Relaxed structures from a DFT study of the reaction CN* → C* + N* on Al/Co-terminated CoAl(110) precovered with 3.3 I per nm²

They can include metastable forms and reference structures, such as a clean host or a free molecule. Learned potentials proposed many of the starting structures, and made any amorphous part.

A slab (Al32Co32I3), relaxed in rev-vdW-DF2 with the first 32 atoms held:
67
Lattice="9.8332 0 0 -3.2777 9.2708 0 0 0 22.5" pbc="T T F"
Al 0 0 6
Co 2.458 0 6
Al 4.917 0 6
Co 7.375 0 6
Co -0.819 2.318 6
Al 1.639 2.318 6
Co 4.097 2.318 6
Al 6.555 2.318 6
Al -1.639 4.635 6
Co 0.819 4.635 6
Al 3.278 4.635 6
Co 5.736 4.635 6
Co -2.458 6.953 6
Al 0 6.953 6
Co 2.458 6.953 6
Al 4.917 6.953 6
Co 0.819 1.159 8.007
Al 3.278 1.159 8.007
Co 5.736 1.159 8.007
Al 8.194 1.159 8.007
Al 0 3.477 8.007
Co 2.458 3.477 8.007
Al 4.917 3.477 8.007
Co 7.375 3.477 8.007
Co -0.819 5.794 8.007
Al 1.639 5.794 8.007
Co 4.097 5.794 8.007
Al 6.555 5.794 8.007
Al -1.639 8.112 8.007
Co 0.819 8.112 8.007
Al 3.278 8.112 8.007
Co 5.736 8.112 8.007
Al 0 0 10.016
Co 2.45 0.006 9.995
Al 4.917 0 9.986
Co -0.818 2.316 10.004
Co 4.089 2.323 9.995
Al 6.554 2.316 10.023
Al -1.638 4.635 10.013
Co 0.821 4.635 10.004
Al 3.278 4.635 10.016
Co 5.734 4.636 10.004
Co 2.467 6.947 9.995
Co -2.459 6.954 10.004
Al 0.001 6.955 10.023
Co 4.106 9.264 9.995
Al 1.648 2.311 10.051
Al 4.908 6.959 10.051
Co 5.696 1.1 11.922
Co 0.862 8.17 11.923
Co 0.782 1.099 12
Al 0.073 3.424 12.049
Co 2.5 3.534 11.999
Co 7.41 3.526 11.991
Co -0.854 5.745 11.992
Co 4.055 5.738 12
Al 6.482 5.845 12.048
Co 5.777 8.169 12
Al 3.256 1.175 12.128
Al 8.11 1.202 12.062
Al 4.987 3.41 12.061
Al 1.57 5.86 12.062
Al -1.552 8.068 12.061
Al 3.301 8.096 12.129
I 9.83 0.002 14.246
I 3.281 4.632 14.246
I 8.192 4.635 14.221
